At the B2GP-PLYP-D3(BJ)//ωB97X-D3(BJ) level, the reaction ZnCl(OSiH3)(g) + e⁻ → Zn(OSiH3)⁻(g) + Cl(g) (remark: not checked against measurements) shows a thermodynamic energy threshold E_thr at 0 K of 2.35 eV. At the PBE0-D3(BJ)//ωB97X-D3(BJ) level, e + GeCl4(pyridine) → GeCl3(pyridine) + Cl⁻ (dissociative attachment, gas phase) (py: pyridine) (remark: not checked against measurements) shows a thermodynamic energy threshold E_thr at 0 K of -0.28 eV. At the PBE0-D3(BJ)//ωB97X-D3(BJ) level, the gas-phase dissociative electron attachment e⁻ + TeH(tBu) → TeH⁻ + tBu (remark: not checked against measurements) shows a thermodynamic energy threshold E_thr at 0 K of -0.09 eV. According to B2GP-PLYP-D3(BJ)//ωB97X-D3(BJ), the gas-phase dissociative ionization e⁻ + MoO2(acac) → MoO(acac) + O⁺ + 2 e⁻ (acac: acetylacetonato) (remark: not checked against measurements; a ground state's spin is unsure) has a thermodynamic energy threshold E_thr at 0 K of 20.33 eV. According to PBE0-D3(BJ)//ωB97X-D3(BJ), the gas-phase ion-pair formation e⁻ + BMe3(NMe3) → BMe2(NMe3)⁺ + CH3⁻ + e⁻ (remark: not checked against measurements) has a thermodynamic energy threshold E_thr at 0 K of 8.21 eV. According to B2GP-PLYP-D3(BJ)//ωB97X-D3(BJ), the gas-phase EI fragmentation GeCl3(NiPr2) + e⁻ → [GeCl2(NiPr2)]⁺ + Cl + 2e⁻ (remark: not checked against measurements) has a thermodynamic energy threshold E_thr at 0 K of 10.74 eV. At the B2GP-PLYP-D3(BJ)//ωB97X-D3(BJ) level, the gas-phase dissociative ionization e⁻ + SnCl2Br2 → SnClBr2 + Cl⁺ + 2 e⁻ (remark: not checked against measurements) shows a thermodynamic energy threshold E_thr at 0 K of 16.32 eV. According to r2SCAN-D4//ωB97X-D3(BJ), the reaction NbOCl2(g) + e⁻ → NbCl2⁻(g) + O(g) (remark: not checked against measurements; a ground state's spin is unsure) has a thermodynamic energy threshold E_thr at 0 K of 6.52 eV. According to PBE0-D3(BJ)//ωB97X-D3(BJ), the gas-phase dissociative ionization e⁻ + CdMe2 → CdMe⁺ + CH3 + 2 e⁻ (remark: not checked against measurements) has a thermodynamic energy threshold E_thr at 0 K of 9.65 eV. At the B2GP-PLYP-D3(BJ)//ωB97X-D3(BJ) level, the gas-phase dissociative electron attachment e⁻ + HfCp(OMe) → HfCp + OCH3⁻ (remark: not checked against measurements; spin-contaminated) shows a thermodynamic energy threshold E_thr at 0 K of 3.89 eV. At the PBE0-D3(BJ)//ωB97X-D3(BJ) level, the gas-phase dissociative ionization e⁻ + Cu(acac)(CO) → Cu(CO)⁺ + acac + 2 e⁻ (acac: acetylacetonato) (remark: not checked against measurements) shows a thermodynamic energy threshold E_thr at 0 K of 11.08 eV. At the CCSD(T)//ωB97X-D3(BJ) level, the gas-phase electron-impact dissociative ionization GaH3(C2H4) + e⁻ → H⁺ + GaH2(C2H4) + 2e⁻ (remark: not checked against measurements) shows a thermodynamic energy threshold E_thr at 0 K of 16.62 eV.